Calculated properties

## Al substituting for Co at the coincidence interface of Si-terminated CoSi2(111) with bcc Ta(110), one impurity atom per 1.22 nm², near-coincidence match of 5:8 surface cells, in-plane rotation 24.7°, misfit accommodated by straining the tantalum 0.5% and -1.5%
RPBE results
remark: the same calculation in r2SCAN missed its lab check; an idealized interface, with no sites tried inside the Ta; the conductor would break within itself first
Rice-Wang strengthening energy per solute atom (positive = strengthening, negative = embrittling), solute remaining on the CoSi2 surface: -0.83 eV